Simulation summary

According to PBEsol with spin–orbit coupling, Ba5Ga5Sn in P-6m2, #187 has a superconducting transition temperature for μ* = 0.10 of 0.90 K and a superconducting transition temperature for μ* = 0.16 of 0.25 K.
According to r2SCAN meta-GGA, CaNi4As3 in P4/mmm, #123 has a superconducting transition temperature for μ* = 0.10 of 2.3 K and a superconducting transition temperature for μ* = 0.16 of 0.88 K.
According to r2SCAN meta-GGA, NbPd6Zn in P4/mmm, #123 has a superconducting transition temperature for μ* = 0.10 of 0.00 K and a superconducting transition temperature for μ* = 0.16 of 0.00 K.
At the PBEsol with spin–orbit coupling level, TiSb2 in I4/mcm, #140 shows a superconducting transition temperature for μ* = 0.10 of 0.00 K and a superconducting transition temperature for μ* = 0.16 of 0.00 K.